- Sr2GaNbO6 in I4/m, N at the O position (N_O), site 4e at 0 0 0.25: r2SCAN with HSE06 band edges transition level above valence band (+3/+2) 0.77 eV, transition level below conduction band (+3/+2) 4.19 eV, transition level above valence band (+2/0) 1.52 eV, transition level below conduction band (+2/0) 3.43 eV, transition level above valence band (0/-1) 1.61 eV, transition level below conduction band (0/-1) 3.34 eV
- SiAsTe3 in R-3, O at the Te position (O_Te): r2SCAN+rVV10 with HSE06 band edges (remark: further charges may be stable) transition level above valence band (0/-2) 0.76 eV, transition level below conduction band (0/-2) 0.27 eV
- alpha-Al2O3 in R-3c, F on O's site next to Ge on Al's site: DFT-r2SCAN (remark: some electrons of F_O–Ge_Al(-3) may be the host's own) transition level above valence band (0/-3) 6.57 eV
- PdGeSeS2 in C2/m, Pd-on-Ge antisite (Pd_Ge): r2SCAN+rVV10 with HSE06 band edges transition level above valence band (+1/0) 0.27 eV, transition level below conduction band (+1/0) 1.77 eV, transition level above valence band (0/-1) 1.00 eV, transition level below conduction band (0/-1) 1.04 eV, transition level above valence band (-1/-2) 1.75 eV, transition level below conduction band (-1/-2) 0.29 eV
- La2(SeO3)3 in Pnma, Hf at the La position (Hf_La): r2SCAN with HSE06 band edges transition level above valence band (+1/-1) 2.94 eV, transition level below conduction band (+1/-1) 2.12 eV, transition level above valence band (-1/-3) 3.84 eV, transition level below conduction band (-1/-3) 1.22 eV
- Mg5CdO6 in C2/m, N at the O position (N_O), site 4i at 0.24 0 0.77: r2SCAN with HSE06 band edges transition level above valence band (+1/0) 0.97 eV, transition level below conduction band (+1/0) 3.59 eV, transition level above valence band (0/-1) 1.92 eV, transition level below conduction band (0/-1) 2.63 eV
- AgCuCdGeSe4 in I-4, Cu vacancy: DFT-HSE06 transition level above valence band (0/-1) 0.05 eV, transition level below conduction band (0/-1) 0.76 eV
- SrAl2Se4 in Cccm, Li at the Sr position (Li_Sr): r2SCAN+rVV10 with HSE06 band edges (remark: further charges may be stable) transition level above valence band (0/-1) 0.61 eV, transition level below conduction band (0/-1) 3.49 eV